Computed values

When TiPtCo2Si4 (titanium platinum cobalt silicide) (space group Pm, #6) is calculated with r²SCAN, the mean distance from the Co site to its 10 nearest neighbours is 2.533 Å.